Au₇P₁₀I (space group P3̄1m, no. 162)
functional: r2SCAN + spin-orbit coupling
remark: The undoped crystal's own electrons and holes change the coefficient by 10 μV/K or more up to 10¹⁸ per cm³ at 600 K and up to 10¹⁹ at 900 K, and the second set's often at heavier doping and lower temperature too. Those values, of which some even have their sign reversed, hang on the gap, and on giving electrons and holes the same relaxation time. r2SCAN usually makes a gap too narrow. HSE06 gives these bands a gap of 0.83 eV
number density of carriers of each sign without doping at 300 K: 5.2e+14 per cm³
number density of carriers of each sign without doping at 600 K: 3.6e+17 per cm³
number density of carriers of each sign without doping at 900 K: 4.1e+18 per cm³

NaAuTe (space group P6₃/mmc, no. 194)
functional: r2SCAN + spin-orbit coupling
remark: The undoped crystal's own electrons and holes change the coefficient by 10 μV/K or more up to 10²⁰ per cm³ at 300 K, up to 10²⁰ at 600 K and up to 10²⁰ at 900 K, and the second set's often at heavier doping and lower temperature too. Those values, of which some even have their sign reversed, hang on the overlap, and on giving electrons and holes the same relaxation time. r2SCAN can close a real gap
number density of carriers of each sign without doping at 300 K: 2.4e+19 per cm³
number density of carriers of each sign without doping at 600 K: 4e+19 per cm³
number density of carriers of each sign without doping at 900 K: 6e+19 per cm³

Ag₂MgSiSe₄ (space group I4̄2m, no. 121)
functional: r2SCAN + spin-orbit coupling
number density of carriers of each sign without doping at 900 K: 2.4e+16 per cm³

BaS₃ (space group P2₁2₁2, no. 18)
functional: r2SCAN + spin-orbit coupling
remark: The undoped crystal's own electrons and holes change the coefficient by 10 μV/K or more up to 10¹⁸ per cm³ at 900 K, and the second set's often at heavier doping and lower temperature too. Those values hang on the gap, and on giving electrons and holes the same relaxation time. r2SCAN usually makes a gap too narrow. HSE06 gives these bands a gap of 1.98 eV
number density of carriers of each sign without doping at 900 K: 9.1e+16 per cm³

Sb₂AsS₂ (space group C2/m, no. 12)
functional: HSE06 + spin-orbit coupling
number density of carriers of each sign without doping at 300 K: 7e+13 per cm³
number density of carriers of each sign without doping at 600 K: 6.4e+16 per cm³
number density of carriers of each sign without doping at 900 K: 8.9e+17 per cm³

Cu₂CdGeTe₂S₂ (space group Fmm2, no. 42)
functional: HSE06 + spin-orbit coupling
number density of carriers of each sign without doping at 600 K: 2.2e+16 per cm³
number density of carriers of each sign without doping at 900 K: 5.5e+17 per cm³

DyAuPb (space group F4̄3m, no. 216)
functional: r2SCAN + spin-orbit coupling
remark: The undoped crystal's own electrons and holes change the coefficient by 10 μV/K or more up to 10²⁰ per cm³ at 300 K, up to 10²⁰ at 600 K and up to 10²⁰ at 900 K, and the second set's often at heavier doping and lower temperature too. Those values, of which some even have their sign reversed, hang on the overlap, and on giving electrons and holes the same relaxation time. r2SCAN can close a real gap. In the DFT code and without spin-orbit coupling, HSE06 gives these bands no gap
number density of carriers of each sign without doping at 300 K: 7.2e+19 per cm³
number density of carriers of each sign without doping at 600 K: 1.1e+20 per cm³
number density of carriers of each sign without doping at 900 K: 1.5e+20 per cm³

BaSrMgP₂ (space group Cmc2₁, no. 36)
functional: r2SCAN + spin-orbit coupling
number density of carriers of each sign without doping at 900 K: 2.2e+16 per cm³

RuPS (space group P2₁/c, no. 14)
functional: r2SCAN + spin-orbit coupling
remark: The undoped crystal's own electrons and holes change the coefficient by 10 μV/K or more up to 10¹⁸ per cm³ at 600 K and up to 10¹⁹ at 900 K, and the second set's often at heavier doping and lower temperature too. Those values hang on the gap, and on giving electrons and holes the same relaxation time. r2SCAN usually makes a gap too narrow. HSE06 gives these bands a gap of 1.23 eV
number density of carriers of each sign without doping at 600 K: 2.6e+17 per cm³
number density of carriers of each sign without doping at 900 K: 5.3e+18 per cm³

AgCuGa₂Se₄ (space group I4̄, no. 82)
functional: HSE06 + spin-orbit coupling
number density of carriers of each sign without doping at 900 K: 8.3e+15 per cm³

Cu2SnS3 (space group Cmc21)
functional: r2SCAN + spin-orbit coupling
remark: The undoped crystal's own electrons and holes change the coefficient by 10 μV/K or more up to 10¹⁹ per cm³ at 300 K, up to 10²⁰ at 600 K and up to 10²⁰ at 900 K, and the second set's often at heavier doping and lower temperature too. Those values, of which some even have their sign reversed, hang on the gap, and on giving electrons and holes the same relaxation time. r2SCAN usually makes a gap too narrow. HSE06 gives these bands a gap of 0.70 eV
number density of carriers of each sign without doping at 300 K: 1.6e+18 per cm³
number density of carriers of each sign without doping at 600 K: 9e+18 per cm³
number density of carriers of each sign without doping at 900 K: 3e+19 per cm³

SbSe (space group Imm2, no. 44)
functional: HSE06 + spin-orbit coupling
number density of carriers of each sign without doping at 300 K: 4.2e+18 per cm³
number density of carriers of each sign without doping at 600 K: 1.8e+19 per cm³
number density of carriers of each sign without doping at 900 K: 4.1e+19 per cm³

HoAgTe2 (space group P-421m)
functional: r2SCAN + spin-orbit coupling
remark: The undoped crystal's own electrons and holes change the coefficient by 10 μV/K or more up to 10¹⁸ per cm³ at 900 K, and the second set's often at heavier doping and lower temperature too. Those values hang on the gap, and on giving electrons and holes the same relaxation time. r2SCAN usually makes a gap too narrow. In the DFT code and without spin-orbit coupling, HSE06 gives these bands a gap of 1.42 eV
number density of carriers of each sign without doping at 600 K: 2.4e+15 per cm³
number density of carriers of each sign without doping at 900 K: 1.5e+17 per cm³

CaHgSn (space group P63mc)
functional: HSE06 + spin-orbit coupling
number density of carriers of each sign without doping at 300 K: 1.7e+20 per cm³
number density of carriers of each sign without doping at 600 K: 2e+20 per cm³
number density of carriers of each sign without doping at 900 K: 2.5e+20 per cm³

Sn₃GeO₅ (space group P2₁, no. 4)
functional: r2SCAN + spin-orbit coupling
number density of carriers of each sign without doping at 900 K: 1.2e+15 per cm³

ZnInAlTe3Se (space group P1)
functional: r2SCAN + spin-orbit coupling
number density of carriers of each sign without doping at 900 K: 7.5e+15 per cm³

Ba₂HfSe₂S₂ (space group I4/mmm, no. 139)
functional: HSE06 + spin-orbit coupling
number density of carriers of each sign without doping at 600 K: 2.7e+14 per cm³
number density of carriers of each sign without doping at 900 K: 3.7e+16 per cm³

CuIn₂PS₂ (space group I4̄m2, no. 119)
functional: HSE06 + spin-orbit coupling
number density of carriers of each sign without doping at 600 K: 1.6e+15 per cm³
number density of carriers of each sign without doping at 900 K: 8.1e+16 per cm³

zinc-blende BP
functional: HSE06 + spin-orbit coupling
number density of carriers of each sign without doping at 900 K: 6.2e+14 per cm³

α-RuP₄
functional: HSE06 + spin-orbit coupling
number density of carriers of each sign without doping at 900 K: 3.3e+16 per cm³

Y₃NTe₃ (space group P2₁/c, no. 14)
functional: r2SCAN + spin-orbit coupling
number density of carriers of each sign without doping at 900 K: 3.5e+16 per cm³

InGa₂As₃ (space group Cc, no. 9)
functional: r2SCAN + spin-orbit coupling
remark: The undoped crystal's own electrons and holes change the coefficient by 10 μV/K or more up to 10¹⁸ per cm³ at 900 K, and the second set's often at heavier doping and lower temperature too. Those values hang on the gap, and on giving electrons and holes the same relaxation time. r2SCAN usually makes a gap too narrow. HSE06 gives these bands a gap of 0.91 eV
number density of carriers of each sign without doping at 300 K: 2.8e+13 per cm³
number density of carriers of each sign without doping at 600 K: 2.2e+16 per cm³
number density of carriers of each sign without doping at 900 K: 2.9e+17 per cm³

hexagonal BaTiS₃ (space group P6₃/mmc, no. 194)
functional: r2SCAN + spin-orbit coupling
remark: The undoped crystal's own electrons and holes change the coefficient by 10 μV/K or more up to 10²⁰ per cm³ at 300 K, up to 10²⁰ at 600 K and up to 10²¹ at 900 K, and the second set's often at heavier doping and lower temperature too. Those values, of which some even have their sign reversed, hang on the overlap, and on giving electrons and holes the same relaxation time. r2SCAN can close a real gap. HSE06 gives these bands a gap of 0.17 eV
number density of carriers of each sign without doping at 300 K: 3.4e+19 per cm³
number density of carriers of each sign without doping at 600 K: 8.9e+19 per cm³
number density of carriers of each sign without doping at 900 K: 1.8e+20 per cm³

SnGe3Te4 (space group Pmn21)
functional: r2SCAN + spin-orbit coupling
remark: The undoped crystal's own electrons and holes change the coefficient by 10 μV/K or more up to 10¹⁸ per cm³ at 600 K and up to 10¹⁹ at 900 K, and the second set's often at heavier doping and lower temperature too. Those values hang on the gap, and on giving electrons and holes the same relaxation time. r2SCAN usually makes a gap too narrow. HSE06 gives these bands a gap of 0.64 eV
number density of carriers of each sign without doping at 300 K: 9.4e+14 per cm³
number density of carriers of each sign without doping at 600 K: 5.3e+17 per cm³
number density of carriers of each sign without doping at 900 K: 6.8e+18 per cm³